When Na on Al's site in alpha-Al2O3 (R-3c) (charge +1, spin 3/2, about C3 symmetry, nucleus: Al with 6 O at 1.83 to 2.00 Å, 1.86 Å from the atom with the most spin, mean of 3 alike) is calculated with HSE06 (remark: the ground state is unsure; the isotropic part lacks core polarization), the principal ²⁷Al hyperfine coupling of smallest magnitude is -4.88 MHz, the ²⁷Al principal hyperfine constant A_ii (middle in magnitude) is -5.64 MHz and the principal ²⁷Al hyperfine coupling of largest magnitude is -6.04 MHz.